Computed values

Crystal & Space group & Functional & Result \\
\hline
monoclinic Li2ZrO3 & C2/c & DFT-r2SCAN & mean Bader atomic volume of lithium 3.1 Å^3; mean Bader atomic volume of zirconium 9.8 Å^3; mean Bader atomic volume of oxygen 14.9 Å^3 \\
Tl$_{2}$CuCdCl$_{6}$ & I4/m, No. 87 & r²SCAN+U+rVV10 & mean Bader atomic volume of thallium 30.2 Å^3; mean Bader atomic volume of copper 10.9 Å^3; mean Bader atomic volume of cadmium 15.4 Å^3; mean Bader atomic volume of chlorine 27.0 Å^3 \\
CrFeRu$_{2}$ & P4/mmm, No. 123 & DFT-r2SCAN & mean Bader atomic volume of chromium 9.9 Å^3; mean Bader atomic volume of iron 10.9 Å^3; mean Bader atomic volume of ruthenium 15.7 Å^3 \\
C10H6Ag2N10O6 & C2/c & r²SCAN+rVV10 & mean Bader atomic volume of silver 20.0 Å^3; mean Bader atomic volume of carbon 8.6 Å^3; mean Bader atomic volume of oxygen 15.1 Å^3; mean Bader atomic volume of nitrogen 11.6 Å^3; mean Bader atomic volume of hydrogen 5.5 Å^3 \\
C$_{4}$H$_{6}$N$_{8}$O$_{8}$ & P2$_{1}$, No. 4 & r²SCAN+rVV10 & mean Bader atomic volume of carbon 6.3 Å^3; mean Bader atomic volume of hydrogen 5.0 Å^3; mean Bader atomic volume of oxygen 15.3 Å^3; mean Bader atomic volume of nitrogen 7.6 Å^3 \\
YAu$_{2}$Ga & R$\bar{3}$m, No. 166 & DFT-r2SCAN & mean Bader atomic volume of yttrium 14.5 Å^3; mean Bader atomic volume of gold 24.9 Å^3; mean Bader atomic volume of gallium 16.1 Å^3 \\
YIrSn$_{2}$ & Cmcm, No. 63 & DFT-r2SCAN & mean Bader atomic volume of yttrium 16.2 Å^3; mean Bader atomic volume of iridium 25.3 Å^3; mean Bader atomic volume of tin 22.9 Å^3 \\
Rb2PbCoO4 & I-4 & r²SCAN+U & mean Bader atomic volume of rubidium 24.4 Å^3; mean Bader atomic volume of lead 18.9 Å^3; mean Bader atomic volume of cobalt 12.1 Å^3; mean Bader atomic volume of oxygen 16.7 Å^3 \\